Calculated properties

product complex of the vapor-phase ligand redistribution Ta(CH₃)F₄ + Al(CH₃)₃ → Ta(CH₃)₂F₃ + Al(CH₃)₂F, singlet by PBE0-D3(BJ)//ωB97X-D3(BJ) (remark: not checked against measurements) → ΔH(298 K) relative to separated reactants -113.6 kJ/mol
Zr(NEtMe)4 adsorbed on bare C54-TiSi2(001), coverage 0.64 per nm², intact by r2SCAN+rVV10 (remark: the thin slab distorts; the surface is metastable, as it has a lower form) → surface preparation energy (distortion to the adsorption geometry) 0.67 eV, distortion energy of the adsorbate, E_dist,ads 3.30 eV
t-ZrO₂(100) (space group P42/nmc) between N-terminated TiN(111) electrodes in short circuit, 8 cation planes thick, clamped to the polar phase's lattice, pseudocubic indices, fourfold axis in the plane along the polar phase's long axis, rock-salt TiN strained to fit the film, abrupt single-domain model by LDA on r2SCAN+rVV10 geometries (remark: the same calculation in HSE06 missed its lab check; an electrode reconstructed) → average electron Schottky barrier of the top and bottom interfaces 1.54 eV, EF − E_VBM (mean of both interfaces) 2.46 eV
α-cristobalite SiO₂(101) surface with 4.9 OCH₃ groups per nm², surface O atom (bonded to H and Si; donating an H bond to Br; 1.3 Å below the adsorbate-free surface's top heavy atom) beside reacted HBr (split into CH3Br (with CH3 from the slab, with no bond to the surface) and H (on O)), coverage 0.61 per nm² by r2SCAN+rVV10 (remark: other products may be lower) → bond length d(O-H) 0.97 Å, bond length d(O-Si) 1.62 Å, H···A contact length of the donated hydrogen bond (A = Br) 2.40 Å